Computed values

MnCo3Ni6 (P21/m); PET-OMat-S (machine-learned potential); bulk modulus B 182 GPa